Within LC-ωPBE-D3(BJ)/SMD//B3LYP-D4, Ga–N bond cleavage in Ga(OH)₂(H₂O)-NHGa(OH)₂(H₂O) (GaN cluster model) by HF₂⁻ and NH₄⁺ in aqueous solution (3 further explicit waters, etchant at 1 mol/L, its parts already together, a path on which the metal first binds the new group) (remark: this method missed its lab check; the metal has fewer neighbors than in many solids, so may react far more easily than its film; the metal may hold too few waters; ωB97M-V's barriers on metals are below measured ones; forms with a further bridge, which can be much lower, were left out) is found to have an activation free energy at 25 °C (largest rise from the reactants or any earlier minimum, on or off the pathway) of 61.5 kJ/mol and a log10 of the Eyring rate constant per bond (s⁻¹) at 25 °C and 1 M preassociated etchant of 2.0. Within harmonic transition-state theory on optB88-vdW//rev-vdW-DF2, the surface reaction CHOH_ads → HCO_ads + H_ads on single-crystal Ru(0001) (remark: the same calculation in rev-vdW-DF2 missed its lab check on barriers) is found to have a log₁₀ of the forward rate constant kf (s⁻¹) at 200 °C of 7.1, a log₁₀ of the forward rate constant kf (s⁻¹) at 300 °C of 8.2, a log₁₀ of the forward rate constant kf (s⁻¹) at 400 °C of 9.0 and a log10(k_rev/s⁻¹) at 300 °C, per site at unit coverages of 1.8. Within HISS, a germanium dangling bond back-bonded to three germanium atoms near the interface of HfO₂ with Ge(001) (0.6 Å into the Ge from interface 2, the lower (001) face of Ge against HfO2) (remark: one site in one model; the same calculation in HSE06 failed its lab check on Si and SiC) is found to have an effective U for charge state 0 of 0.41 eV. Within PBEsol on HSE06 geometries, a B vacancy paired with H at an interstitial site (V_B–Hᵢ) in h-boron nitride (at the measured lattice, charge 0, spin 1, about C2v symmetry, nucleus: N with 1 H at 1.02 Å and 2 B at 1.42 Å, 2.76 Å from the atom with the most spin) is found to have an a_iso(¹⁴N) of 5.12 MHz, a ¹⁴N anisotropic hyperfine constant b (A∥ = a + 2b) of 2.32 MHz, an e²Qq/h (¹⁴N) of 1.61 MHz and a Voronoi atomic spin population ρ of 0.063 electrons. atomic H adsorbed on Si-terminated tetragonal MoSi2(112) precovered with 7.3 H per nm² (1.24 nm² cell) was studied in rev-vdW-DF2, where its nearest surface Si distance from adsorbate H equals 1.50 angstrom. the second transition state in the aqueous cleavage of the Si-Si bond of Si(GeH3)2(OH)-SiH3 (a cluster model of SiGe) by OH⁻ (3 further explicit waters, etchant at 1 mol/L, associative path; at this point: Si-Si breaks) was studied in B3LYP-D4/C-PCM, where its Si-Si bond distance (bond to the leaving group) equals 3.052 angstrom and its magnitude of the imaginary vibrational frequency equals 92 1/cm. Within non-spin-polarized r2SCAN+rVV10//rev-vdW-DF2 in VASP, the CH₂NH₂* fragmentation step giving CH₂* + NH₂* on an Cu(111) slab (remark: the same calculation in rev-vdW-DF2 missed its lab check; these minima needn't be the lowest) is found to have a forward reaction barrier relative to the local minimum directly before the TS of 1.328 eV and a reverse barrier height measured from the first local minimum past the saddle point of 0.670 eV. Within r2SCAN-D4//PBE0-D3(BJ), the gas-phase reaction [WI5]2 → 2 WI5 (remark: not checked against measurements; a ground state's spin is unsure) is found to have a ΔH_diss(298 K) of 46.5 kJ/mol. An Al interstitial (Alᵢ) in Al₅W [P6₃22, No. 182] was studied in DFT (r2SCAN) (remark: not checked against measurements), where its migration volume ΔVm along [001] equals 4.4 Å3, its Vineyard prefactor of the jump rate, c-axis hop equals 0.74 THz and its absolute value of the imaginary vibrational frequency at the transition state for the jump along the c axis equals 1.6 THz. Within DFT (r2SCAN), an O atom (bonded to 2 In and 1 Ga; 3.86 Å from the defect) at an O vacancy holding one H (charge -1; as H on metal; the missing O was bonded to 2 In and 1 Ga; nearest metals In at 1.9 Å, Ga at 1.9 Å, In at 2.1 Å, Zn at 3.9 Å and Zn at 3.9 Å) in reduced-density amorphous InGaZnO₄ (ρ = 5.53 g cm⁻³) (remark: such values missed their lab check; a learned potential made the glass; metals trap two of the electrons, and in HSE06 such forms are almost never as stable as charge +1) is found to have a ¹⁷O QCC (C_Q) of 5.20 MHz and an EFG asymmetry parameter η of 0.29. Within ωB97M-V//ωB97X-D3(BJ), gaseous Ru(PMe3)⁻ (anion of: (trimethylphosphine)ruthenium) (remark: spin-contaminated) is found to have a ground-state 2S + 1 value of 2. the reaction CHCHC* → CHC* + CH* on Ni(111) was studied in harmonic transition-state theory on r2SCAN+rVV10//rev-vdW-DF2 (remark: the same calculation in rev-vdW-DF2 missed its lab check on barriers), where its log₁₀ of the forward rate constant kf (s⁻¹) at 200 °C equals 4.2, its log₁₀ of the forward rate constant kf (s⁻¹) at 300 °C equals 5.8, its log₁₀ of the forward rate constant kf (s⁻¹) at 400 °C equals 6.9 and its log10(k_rev/s⁻¹) at 300 °C, per site at unit coverages equals 4.6.